Within ωB97X-D3(BJ), an intermediate of the gas-phase ligand exchange MoO2F2 + AlI3 → MoO2FI + AlFI2 (singlet, with both the old and the new bonds) is found to have a r_Al–F (bond formed during the reaction) of 1.74 angstrom and a Mayer bond order of the Al–F bond formed in the reaction of 0.74.
the AlF3 + H → AlF2 + HF abstraction transition state in the gas phase (doublet path) was studied in ωB97X-D3(BJ), where its length of the Al-F bond being cleaved equals 1.87 angstrom, its bond order (Mayer) of the Al–F bond undergoing cleavage equals 0.54, its r_H–F (forming bond) equals 1.11 angstrom and its Mayer's bond order for the nascent hydrogen-fluorine bond equals 0.52.